tetragonal B1 Ga1 P2 in P-4m2; revPBE+D3(BJ); hole effective mass m_h* harmonically averaged over directions 0.267 m₀
trigonal magnesium mercury zinc telluride Mg2HgZn3Te6 in P3m1; DFT (LDA); hole effective mass m_h* harmonically averaged over directions 0.203 m₀
Ga5AlN2P4 in Cm; DFT-PBEsol (remark: doubtful: the gap is so narrow that the bands may be inverted); hole effective mass m_h* harmonically averaged over directions 0.264 m₀
cubic cadmium telluride, -1.2% [110] uniaxial strain; DFT-r2SCAN; hole effective mass m_h* harmonically averaged over directions 0.219 m₀; energy difference ΔE with respect to the unstrained lattice 0.720 meV atom⁻¹; uniaxial tensile stress (negative in compression) -0.484 GPa; vs measured: unstrained CdTe (zincblende, F-43m): hole mass 0.66 m_e (77 K)
monoclinic Ge1 O8 Si2 Zr1 in C2, biaxially strained by -4.5% in the (100) plane; PW91 (remark: doubtful); hole effective mass m_h* harmonically averaged over directions 3.024 m₀
tetragonal magnesium zinc oxide Mg4ZnO5 in I4/mmm; PW91; hole effective mass m_h* harmonically averaged over directions 0.843 m₀
magnesium tin sulfide MgSnS2, free-standing 2D crystal, +4% uniaxial strain along the shortest lattice vector; GLLB-SC (remark: doubtful); hole effective mass m_h* harmonically averaged over directions 1.531 m₀
orthorhombic Ge1 O2 Zn1 in Cmc21; rev-vdW-DF2; hole effective mass m_h* harmonically averaged over directions 0.708 m₀
rhombohedral yttrium scandium indium nitride YSc2In2N5 in R-3m, biaxially strained by +1% in the (11-20) plane; DFT-PBE; hole effective mass m_h* harmonically averaged over directions 0.431 m₀
orthorhombic tantalum vanadium oxide TaVO5 in Pmm2; DFT-PBE; hole effective mass m_h* harmonically averaged over directions 2.786 m₀
SeCl4 in P212121; PBE+D3(BJ); hole effective mass m_h* harmonically averaged over directions 3.015 m₀
orthorhombic lead tin telluride Pb3SnTe4 in Cmmm; DFT-PBEsol (remark: doubtful: the gap is so narrow that the bands may be inverted); hole effective mass m_h* harmonically averaged over directions 0.058 m₀
Cs2NaAlCl6 in Fm-3m, -3% biaxial strain in the (001) plane, other dimensions held; PBE+D3(BJ) (remark: doubtful); hole effective mass m_h* harmonically averaged over directions 1.472 m₀
InGa2P2As in Imm2; DFT-PBEsol; hole effective mass m_h* harmonically averaged over directions 0.128 m₀
GeSn2N4 in P21/m; DFT-PBE (remark: doubtful); hole effective mass m_h* harmonically averaged over directions 5.073 m₀
tetragonal strontium aluminum zirconium oxide SrAl2ZrO6 in P4/mmm, at a pressure of 4 GPa; DFT-PBE; hole effective mass m_h* harmonically averaged over directions 0.788 m₀
β-zinc pyrophosphate, at a pressure of 3 GPa; DFT-PBE; hole effective mass m_h* harmonically averaged over directions 1.398 m₀
orthorhombic thallium indium iodide Tl2InI3 in Cmmm; WC; hole effective mass m_h* harmonically averaged over directions 0.340 m₀
AgReO4 in I41/a, +2.4% biaxial strain in the (100) plane; WC (remark: doubtful); hole effective mass m_h* harmonically averaged over directions 2.132 m₀
monoclinic La1 O7 Sc1 Si2 in C2, at a pressure of 4 GPa; DFT-PBEsol; hole effective mass m_h* harmonically averaged over directions 1.481 m₀
rhombohedral lithium aluminum tin oxide LiAlSn2O6 in R3, biaxially strained by -1.2% in the (0001) plane; DFT-PBEsol (remark: doubtful); hole effective mass m_h* harmonically averaged over directions 1.711 m₀
SnGeSi2O8 in Pm, +1.5% biaxial strain in the (001) plane, other dimensions held; DFT-PBEsol; hole effective mass m_h* harmonically averaged over directions 1.379 m₀; energy difference ΔE with respect to the unstrained lattice 7.305 meV atom⁻¹; average in-plane stress (tensile positive) 8.213 GPa
rhombohedral Co1 Li1 O1 Se1 in R3m, at a pressure of 3 GPa; PBE+U (remark: doubtful); hole effective mass m_h* harmonically averaged over directions 2.650 m₀
orthorhombic Ge1 O4 Si1 in Cmmm, at a pressure of 2 GPa; DFT-PBE; hole effective mass m_h* harmonically averaged over directions 1.307 m₀
wurtzite gallium nitride in P63mc, +1% [11-20] uniaxial strain; DFT-PBE; hole effective mass m_h* harmonically averaged over directions 0.416 m₀; energy difference ΔE with respect to the unstrained lattice 0.971 meV atom⁻¹; uniaxial tensile stress (negative in compression) 2.719 GPa; vs measured: unstrained GaN (P63mc): hole mass 0.6 m_e (density-of-states)
InGaAlN3 in P3m1; DFT (LDA) (remark: doubtful); hole effective mass m_h* harmonically averaged over directions 0.400 m₀
Ga3Al3PAs5 in P3m1, on the lattice of In3Al3PAs5; DFT-PBEsol; hole effective mass m_h* harmonically averaged over directions 0.092 m₀
monoclinic Bi1 Na2 Sb1 Te4 in C2/m; DFT-PBEsol (remark: doubtful); hole effective mass m_h* harmonically averaged over directions 0.477 m₀
In4 S2 Se1 Te1, free-standing 2D crystal, -2% in-plane uniaxial strain perpendicular to the shortest lattice vector; DFT-PBE; hole effective mass m_h* harmonically averaged over directions 0.288 m₀; energy difference ΔE with respect to the unstrained lattice 2.478 meV atom⁻¹; uniaxial stress (tension positive) -0.939 N/m
tetragonal magnesium metagermanate in I4/mcm, at a pressure of 5 GPa; DFT-PBE (remark: doubtful); hole effective mass m_h* harmonically averaged over directions 2.065 m₀
tetragonal lanthanum scandate in I4/mcm; DFT-r2SCAN; hole effective mass m_h* harmonically averaged over directions 0.813 m₀
monoclinic As3 Ga6 P2 Sb1 in Cm; DFT-PBE (remark: doubtful: the gap is so narrow that the bands may be inverted); hole effective mass m_h* harmonically averaged over directions 0.094 m₀